Task: estimate the PET-OMAD-S (machine-learned potential) result for Li4Si2SeS5 (space group Cm).
Answer: formation energy -1.0 eV/atom

Q: What does mBEEF give for a two-dimensional structure of Hf3Ti2S4Se6 (space group Cm) (1 layer) (remark: doubtful: it includes the strain energy of another functional's geometry)?
A: The formation energy is -1.4 eV/atom.

Q: What does LDA give for PtSeO3 (space group P2_1/m) (remark: doubtful: it includes the strain energy of another functional's geometry)?
A: The formation energy is -0.8 eV/atom.

Q: What does PBEsol give for GaAlSe3 (space group R3c)?
A: The formation energy is -0.6 eV/atom.

Q: What does r2SCAN give for La9Ga4 (space group I4/m)?
A: The formation energy is -0.5 eV/atom.

Task: estimate the rev-vdW-DF2 result for Nb2In5 (space group P4/mbm) (remark: doubtful: it includes the strain energy of another functional's geometry).
Answer: formation energy 0.0 eV/atom

Task: estimate the mBEEF result for Ti4S6TeSe (space group Cm) (remark: doubtful: it includes the strain energy of another functional's geometry).
Answer: formation energy -1.3 eV/atom

Q: What does r2SCAN give for RbKCd2As2 (space group P-3m1)?
A: The formation energy is -0.5 eV/atom.

Task: estimate the optB88-vdW result for LiBa2RuO6 (space group Fm-3m) (remark: doubtful: it includes the strain energy of another functional's geometry).
Answer: formation energy -2.3 eV/atom

Q: What does HSE06 give for CaGa4 (space group I4/mmm) (remark: doubtful: it includes the strain energy of another functional's geometry)?
A: The formation energy is -0.4 eV/atom.

Q: What does r2SCAN+D3(BJ) give for ThOPo (space group P4/nmm)?
A: The formation energy is -2.8 eV/atom.

Q: What does PET-MAD-S 1.6 (machine-learned potential) give for In2Ga5P3Sb4 (space group R3m)?
A: The formation energy is -0.3 eV/atom.

Task: estimate the MACE-MPA-0 (machine-learned potential) result for Hf3W3C4Si2 (space group P3m1).
Answer: formation energy -0.4 eV/atom

Task: estimate the MACE-MPA-0+D3(BJ) (machine-learned potential) result for YScO3 (space group R-3).
Answer: formation energy -3.7 eV/atom

Q: What does r2SCAN give for SrCaNF (space group R3m)?
A: The formation energy is -2.1 eV/atom.

Task: estimate the PBEsol result for LuScCF2 (space group C2/m).
Answer: formation energy -2.4 eV/atom

Task: estimate the PBEsol result for Cd4LaLi (space group Pmma).
Answer: formation energy -0.2 eV/atom

Q: What does r2SCAN give for MnPt2Al (space group P4/mmm) (remark: not the ground state)?
A: The formation energy is -0.9 eV/atom.

Q: What does LDA give for Ge2TeSSe2 (space group P2_1) (remark: doubtful: it includes the strain energy of another functional's geometry)?
A: The formation energy is -0.2 eV/atom.

Q: What does SG4 give for Mo3S2Se3Te (space group Cm) (remark: doubtful: it includes the strain energy of another functional's geometry)?
A: The formation energy is -0.7 eV/atom.

Task: estimate the SevenNet-0 (machine-learned potential) result for La2Cr2CSi2 (space group I4/mmm).
Answer: formation energy -0.5 eV/atom

Q: What does r2SCAN+D3(BJ) give for ordered GaSe0.25S0.75 (space group Cm)?
A: The formation energy is -0.8 eV/atom.

Q: What does rVV10 give for a sheet of GeS (space group P63mc) (1 layer)?
A: The formation energy is -0.2 eV/atom.

Q: What does PBEsol give for SrAl (space group P6_3/mmc)?
A: The formation energy is -0.2 eV/atom.

Q: What does PBEsol give for VW3O8 (space group Immm)?
A: The formation energy is -2.1 eV/atom.

Q: What does MACE-MPA-0 (machine-learned potential) give for SrAs2Se2S2 (space group P1)?
A: The formation energy is -0.7 eV/atom.

Task: estimate the r2SCAN result for Sr2Ag2ZrSe2S3 (space group C2/m).
Answer: formation energy -1.5 eV/atom

Q: What does PBEsol give for In6N3PAs2 (space group P31m)?
A: The formation energy is 0.1 eV/atom.

Q: What does r2SCAN+D3(BJ) give for BaSn2O3 (space group C2/c)?
A: The formation energy is -2.0 eV/atom.

Q: What does PBEsol give for HfZr4BN4 (space group Cm)?
A: The formation energy is -1.7 eV/atom.

Task: estimate the LAK result for Pb2Hf5ZrO14 (space group Pm) (remark: doubtful: it includes the strain energy of another functional's geometry).
Answer: formation energy -3.5 eV/atom

Task: estimate the PBEsol result for Nb4MoW3B4 (space group Cm).
Answer: formation energy -0.6 eV/atom